Simulation summary

compound; theory; minimum adatom–S distance in the ground-state adsorption geometry [Å]; zad − z_top(clean) at the lowest-energy site [Å]; Bader charge at the lowest-energy site [e]; Hirshfeld spin moment (absolute value) of the adsorbed atom at its global-minimum adsorption site [μB]
single H adatom on monolayer WS2; r2SCAN+rVV10; 1.42; 1.12; 0.02; 0.12